First-principles data

Q: What does RPA@PBEsol give for Ni3PtAu4 (R-3m) (remark: doubtful: it includes the strain energy of another functional's geometry)?
A: The ΔE_mix vs. R-3m PtAu and R-3m NiAu is -25.44 meV atom⁻¹.